Simulation summary

crystal  space group  system  functional  remark  substitutional energy [eV]
Ba₂Ag  P31m  Zn-on-Ag substitution (Zn_Ag) (site 1 of 2), sublattice concentration 1/9  r²SCAN+SOC  doubtful: it includes the strain energy of another functional's geometry  0.14
CuTiGe  I4/mmm  Bi-on-Ge substitution (Bi_Ge), sublattice concentration 1/18  PBEsol  -  1.93
cubic perovskite BaMoO₃  -  Sn-on-Mo substitution (Sn_Mo), sublattice concentration 1/8  HSE06  doubtful  1.34
KSrSb  P6₃/mmc  Cs-on-K substitution (Cs_K), sublattice concentration 1/16  r²SCAN+rVV10  -  0.30